Simulation summary

Crystal; Symmetry; Case; Theory; Remark; Result
GaInO₄Zn; P2/m, No. 10; oxygen–tungsten complex (Oᵢ–W_In), Ga/Zn row ordering, q = +3, point group C1; PBEsol at r2SCAN's lattice; further local modes may be missing; O-O bond distance at the defect site 1.420 Å
(101)-oriented α-cristobalite SiO₂ with a single-silanol surface concentration of 4.9 × 10¹⁴ cm⁻²; -; "O atom (in Cl3HOTa; bonded to H and Ta; accepting an H bond from O) of the adsorbed product of the step O-TaCl4* + H2O → O-TaCl3(OH)* + HCl (earlier: TaCl5 binds at O-H and loses Cl as HCl), surface concentration Γ = 0.61 nm⁻²"; HSE06 ΔSCF on r2SCAN+rVV10 geometries; "its lab check passed, but had no case like this; the product may have lower forms"; "O 1s BE (vs. E_vac of the adsorbate-free surface, one-point calibration to experiment) 538.26 eV; XPS chemical shift of O 1s from the substrate component 0.31 eV"